crystal & symmetry & functional & remark & energy of mixing from Na2SnZrSe4 and Na2SnZrS4 in the P2/m structure [meV/atom] \\
\hline
monoclinic ZrSnNa2Se3S & Pm, #6 & rSCAN & doubtful: it includes the strain energy of another functional's geometry & 2.090 \\